Calculated properties

When a (201)-oriented Ni3ZrAs2 surface (C2/m) (NSP calculation) is calculated with r2SCAN+rVV10, the specific surface energy is 1.54 J/m².

When a (10-17)-oriented Cu3OsMg2 surface (R-3m) is calculated with r²SCAN, the specific surface energy is 1.68 J/m².

When a (001)-oriented Ti12ZnPb7O32 surface (Cm) is calculated with r2SCAN+rVV10, the specific surface energy is 0.30 J/m².

We ran r²SCAN on a (01-15)-oriented Al3Pd4Mn surface (R-3m) and found that its specific surface energy is 1.52 J/m².

When a (001)-oriented Cr4Al3Mg4AsS16 surface (P2/m) is calculated with r²SCAN (remark: may be polar), the specific surface energy is 0.82 J/m².

When a (111)-oriented β-tungsten monoboride surface is calculated with r²SCAN, the specific surface energy is 2.30 J/m².

We ran r²SCAN on a (001)-oriented Ti2HfO surface (Cmmm) and found that its specific surface energy is 2.53 J/m².

We ran r²SCAN on a (001)-oriented Al7In24LuN32 surface (P1) and found that its specific surface energy is 1.56 J/m².

We ran r²SCAN on the (210) surface of Ru2Ge (Pnma) and found that its specific surface energy is 1.87 J/m².

We ran r²SCAN on a (01-12)-oriented CrVGeC surface (P-3m1) and found that its specific surface energy is 1.86 J/m².

When the (10-14) face of geikielite (magnesium titanate) (R-3) is calculated with PBEsol, the specific surface energy is 1.06 J/m².

We ran r²SCAN on a (201)-oriented Bi8Ga15RuP8 surface (P1) and found that its specific surface energy is 0.58 J/m².

We ran r²SCAN on a (001)-oriented Be4Ti surface (I4/mmm) and found that its specific surface energy is 2.52 J/m².

When a (100)-oriented AgLaSrS3 surface (C2/m) is calculated with r²SCAN, the specific surface energy is 0.41 J/m².

We ran r²SCAN on a (311)-oriented Ni2MnMg3 surface (Fd-3m) and found that its specific surface energy is 1.41 J/m².

We ran r2SCAN+rVV10 on a (010)-oriented AlCsTe3 surface (P21/c) and found that its specific surface energy is 0.18 J/m².